Simulation summary

compound; symmetry; theory; result; measured
NNbO5; P4/nmm, #129; PET-MAD-S 1.6 (machine-learned potential); "shear modulus (Hill average) 78.84 GPa; Young's modulus (Hill average) 199.3 GPa; elastic constant C11 395.6 GPa; elastic constant C12 85.54 GPa; elastic constant C13 49.34 GPa; elastic constant C33 192.9 GPa"; -
InNi2; Cmcm, #63; PET-OMat-S (machine-learned potential); "shear modulus (Hill average) 41.12 GPa; Young's modulus (Hill average) 112.1 GPa; energy relative to the P63/mmc structure -18.83 meV/atom; Poisson's ratio (Hill average) 0.363; longitudinal speed of sound in a polycrystal 4.547 km/s; transverse speed of sound in a polycrystal 2.109 km/s"; -
Gd2O3; P63/mmc, #194; hybrid DFT (HSE06); "shear modulus (Hill average) 56.39 GPa; Young's modulus (Hill average) 148.6 GPa; elastic constant C11 233.4 GPa; elastic constant C12 137.3 GPa; elastic constant C13 79.81 GPa; elastic constant C33 186.8 GPa"; "Gd2O3 (monoclinic, C2/m): shear modulus 58 GPa (polycrystal, 293 K, zero porosity, read from graph); Gd2O3 (phase not stated): Young's modulus 124 GPa (ceramic, containing about 2% Tb, sintered at 1500 C)"
Sc2CoNiO6; P21/c; MACE-MPA-0 (machine-learned potential); "shear modulus (Hill average) 65.41 GPa; Young's modulus (Hill average) 173.2 GPa; Poisson's ratio (Hill average) 0.324; longitudinal speed of sound in a polycrystal 7.064 km/s; transverse speed of sound in a polycrystal 3.603 km/s; elastic Debye temperature 557.8 K"; -
Co6Pt5Ti; Cmmm, #65; EAM (force field); "shear modulus (Hill average) 65.96 GPa; Young's modulus (Hill average) 180.2 GPa; Poisson's ratio (Hill average) 0.366; longitudinal speed of sound in a polycrystal 4.618 km/s; transverse speed of sound in a polycrystal 2.124 km/s; elastic Debye temperature 302.8 K"; -
langasite-type Al3Ca3NbO14Si2; -; DFT (r2SCAN); "shear modulus (Hill average) 51.12 GPa; Young's modulus (Hill average) 133.3 GPa; elastic constant C11 163.2 GPa; elastic constant C12 74.41 GPa; elastic constant C13 80.49 GPa"; -
AlCo5Ti4; P4/mmm, #123; PET-OMat-S (machine-learned potential); "shear modulus (Hill average) 69.83 GPa; Young's modulus (Hill average) 182.2 GPa; elastic constant C11 232.3 GPa; elastic constant C12 115.6 GPa; elastic constant C13 115.2 GPa; elastic constant C33 240.9 GPa"; -
Si5C3Ge2; P3m1; PET-MAD-S 1.6 (machine-learned potential); "shear modulus (Hill average) 77.16 GPa; Young's modulus (Hill average) 193.8 GPa; elastic constant C11 210.4 GPa; elastic constant C12 57.19 GPa; elastic constant C13 94.59 GPa; elastic constant C33 320.3 GPa"; -